Relaxed structures from a DFT study of CHC(CF3)O adsorbed on Rh(100)

They can include metastable forms and reference structures, such as a clean host or a free molecule. Learned potentials proposed many of the starting structures, and made any amorphous part.

A slab (C3F3HORh80), relaxed in rev-vdW-DF2 with the first 48 atoms held:
88
Lattice="10.7803 0 0 0 10.7803 0 0 0 25" pbc="T T F"
Rh 0 0 6
Rh 2.695 0 6
Rh 5.39 0 6
Rh 8.085 0 6
Rh 0 2.695 6
Rh 2.695 2.695 6
Rh 5.39 2.695 6
Rh 8.085 2.695 6
Rh 0 5.39 6
Rh 2.695 5.39 6
Rh 5.39 5.39 6
Rh 8.085 5.39 6
Rh 0 8.085 6
Rh 2.695 8.085 6
Rh 5.39 8.085 6
Rh 8.085 8.085 6
Rh 1.347 1.347 7.906
Rh 4.043 1.347 7.906
Rh 6.738 1.347 7.906
Rh 9.433 1.347 7.906
Rh 1.347 4.043 7.906
Rh 4.043 4.043 7.906
Rh 6.738 4.043 7.906
Rh 9.433 4.043 7.906
Rh 1.347 6.738 7.906
Rh 4.043 6.738 7.906
Rh 6.738 6.738 7.906
Rh 9.433 6.738 7.906
Rh 1.347 9.433 7.906
Rh 4.043 9.433 7.906
Rh 6.738 9.433 7.906
Rh 9.433 9.433 7.906
Rh 0 0 9.811
Rh 2.695 0 9.811
Rh 5.39 0 9.811
Rh 8.085 0 9.811
Rh 0 2.695 9.811
Rh 2.695 2.695 9.811
Rh 5.39 2.695 9.811
Rh 8.085 2.695 9.811
Rh 0 5.39 9.811
Rh 2.695 5.39 9.811
Rh 5.39 5.39 9.811
Rh 8.085 5.39 9.811
Rh 0 8.085 9.811
Rh 2.695 8.085 9.811
Rh 5.39 8.085 9.811
Rh 8.085 8.085 9.811
Rh 4.036 1.346 11.724
Rh 9.429 1.343 11.736
Rh 6.741 1.356 11.734
Rh 1.343 4.045 11.732
Rh 4.04 4.048 11.731
Rh 6.739 4.036 11.734
Rh 9.432 4.044 11.748
Rh 1.357 6.746 11.717
Rh 4.052 6.734 11.735
Rh 6.754 6.714 11.748
Rh 9.436 6.744 11.737
Rh 1.352 9.441 11.722
Rh 4.043 9.431 11.724
Rh 6.734 9.426 11.723
Rh 9.432 9.432 11.727
Rh 1.326 1.369 11.751
Rh 5.358 2.689 13.549
Rh 0.015 8.104 13.54
Rh 8.082 8.097 13.549
Rh 8.077 10.758 13.543
Rh 2.695 0 13.553
Rh 0.046 2.701 13.624
Rh 2.702 2.696 13.553
Rh 7.994 2.658 13.604
Rh 0.047 5.426 13.615
Rh 2.692 5.399 13.553
Rh 5.387 5.389 13.561
Rh 2.7 8.089 13.551
Rh 5.393 8.085 13.554
Rh 0.002 10.773 13.55
Rh 5.386 10.775 13.552
Rh 8.063 5.392 13.703
O 9.329 2.981 15.164
C 9.579 5.413 15.17
C 8.907 4.216 15.521
H 9.539 6.259 15.867
F 7.038 3.231 16.66
C 8.011 4.165 16.761
F 7.42 5.359 16.999
F 8.756 3.854 17.852

A slab (C3F3HORh80), relaxed in rev-vdW-DF2 with the first 48 atoms held:
88
Lattice="10.7803 0 0 0 10.7803 0 0 0 25" pbc="T T F"
Rh 0 0 6
Rh 2.695 0 6
Rh 5.39 0 6
Rh 8.085 0 6
Rh 0 2.695 6
Rh 2.695 2.695 6
Rh 5.39 2.695 6
Rh 8.085 2.695 6
Rh 0 5.39 6
Rh 2.695 5.39 6
Rh 5.39 5.39 6
Rh 8.085 5.39 6
Rh 0 8.085 6
Rh 2.695 8.085 6
Rh 5.39 8.085 6
Rh 8.085 8.085 6
Rh 1.347 1.347 7.906
Rh 4.043 1.347 7.906
Rh 6.738 1.347 7.906
Rh 9.433 1.347 7.906
Rh 1.347 4.043 7.906
Rh 4.043 4.043 7.906
Rh 6.738 4.043 7.906
Rh 9.433 4.043 7.906
Rh 1.347 6.738 7.906
Rh 4.043 6.738 7.906
Rh 6.738 6.738 7.906
Rh 9.433 6.738 7.906
Rh 1.347 9.433 7.906
Rh 4.043 9.433 7.906
Rh 6.738 9.433 7.906
Rh 9.433 9.433 7.906
Rh 0 0 9.811
Rh 2.695 0 9.811
Rh 5.39 0 9.811
Rh 8.085 0 9.811
Rh 0 2.695 9.811
Rh 2.695 2.695 9.811
Rh 5.39 2.695 9.811
Rh 8.085 2.695 9.811
Rh 0 5.39 9.811
Rh 2.695 5.39 9.811
Rh 5.39 5.39 9.811
Rh 8.085 5.39 9.811
Rh 0 8.085 9.811
Rh 2.695 8.085 9.811
Rh 5.39 8.085 9.811
Rh 8.085 8.085 9.811
Rh 1.352 1.345 11.732
Rh 4.044 1.346 11.748
Rh 9.435 1.343 11.731
Rh 6.736 1.354 11.734
Rh 4.046 4.047 11.736
Rh 6.735 4.034 11.734
Rh 9.44 4.044 11.724
Rh 1.343 6.729 11.722
Rh 4.043 6.739 11.727
Rh 6.741 6.744 11.723
Rh 9.432 6.739 11.724
Rh 1.338 9.425 11.717
Rh 4.039 9.427 11.737
Rh 9.424 9.436 11.735
Rh 6.722 9.457 11.748
Rh 1.369 4.021 11.751
Rh 8.117 2.702 13.549
Rh 5.399 5.413 13.543
Rh 2.68 8.067 13.54
Rh 5.394 8.074 13.549
Rh 8.088 0.001 13.561
Rh 2.649 2.69 13.623
Rh 5.482 2.733 13.604
Rh 10.773 2.694 13.553
Rh 0 5.391 13.553
Rh 2.693 5.398 13.55
Rh 8.089 5.396 13.552
Rh 8.082 8.086 13.554
Rh 10.776 8.081 13.551
Rh 2.648 10.745 13.615
Rh 0.003 10.772 13.553
Rh 5.413 -0.001 13.703
O 4.145 2.409 15.162
C 3.896 10.756 15.169
C 4.568 1.173 15.521
H 3.935 9.909 15.866
F 6.427 2.17 16.664
C 5.462 1.228 16.762
F 6.062 0.039 16.997
F 4.713 1.531 17.852

A slab (C3F3HORh80), relaxed in rev-vdW-DF2 with the first 48 atoms held:
88
Lattice="10.7803 0 0 0 10.7803 0 0 0 25" pbc="T T F"
Rh 0 0 6
Rh 2.695 0 6
Rh 5.39 0 6
Rh 8.085 0 6
Rh 0 2.695 6
Rh 2.695 2.695 6
Rh 5.39 2.695 6
Rh 8.085 2.695 6
Rh 0 5.39 6
Rh 2.695 5.39 6
Rh 5.39 5.39 6
Rh 8.085 5.39 6
Rh 0 8.085 6
Rh 2.695 8.085 6
Rh 5.39 8.085 6
Rh 8.085 8.085 6
Rh 1.347 1.347 7.906
Rh 4.043 1.347 7.906
Rh 6.738 1.347 7.906
Rh 9.433 1.347 7.906
Rh 1.347 4.043 7.906
Rh 4.043 4.043 7.906
Rh 6.738 4.043 7.906
Rh 9.433 4.043 7.906
Rh 1.347 6.738 7.906
Rh 4.043 6.738 7.906
Rh 6.738 6.738 7.906
Rh 9.433 6.738 7.906
Rh 1.347 9.433 7.906
Rh 4.043 9.433 7.906
Rh 6.738 9.433 7.906
Rh 9.433 9.433 7.906
Rh 0 0 9.811
Rh 2.695 0 9.811
Rh 5.39 0 9.811
Rh 8.085 0 9.811
Rh 0 2.695 9.811
Rh 2.695 2.695 9.811
Rh 5.39 2.695 9.811
Rh 8.085 2.695 9.811
Rh 0 5.39 9.811
Rh 2.695 5.39 9.811
Rh 5.39 5.39 9.811
Rh 8.085 5.39 9.811
Rh 0 8.085 9.811
Rh 2.695 8.085 9.811
Rh 5.39 8.085 9.811
Rh 8.085 8.085 9.811
Rh 4.036 1.349 11.734
Rh 9.426 1.344 11.723
Rh 1.356 1.35 11.733
Rh 6.714 1.363 11.748
Rh 1.343 4.039 11.736
Rh 4.044 4.042 11.748
Rh 6.744 4.046 11.736
Rh 9.432 4.042 11.727
Rh 4.045 6.733 11.732
Rh 6.746 6.747 11.717
Rh 9.441 6.742 11.722
Rh 1.346 9.426 11.724
Rh 4.048 9.43 11.731
Rh 6.734 9.442 11.735
Rh 9.431 9.433 11.724
Rh 1.369 6.716 11.751
Rh 8.097 2.691 13.549
Rh 10.758 2.686 13.543
Rh 8.104 5.405 13.54
Rh 2.689 10.748 13.549
Rh 8.085 0.003 13.554
Rh 2.657 2.604 13.603
Rh 2.701 5.436 13.624
Rh 5.426 5.437 13.615
Rh 10.773 5.392 13.55
Rh 0 8.085 13.553
Rh 2.696 8.092 13.553
Rh 5.399 8.082 13.553
Rh 8.089 8.09 13.551
Rh 5.389 10.777 13.561
Rh 10.775 10.777 13.552
Rh 5.392 2.672 13.703
O 2.982 3.938 15.163
C 5.415 4.188 15.17
C 4.218 3.515 15.521
H 6.261 4.149 15.867
F 3.234 1.643 16.655
C 4.165 2.618 16.76
F 5.359 2.031 17.001
F 3.849 3.362 17.85
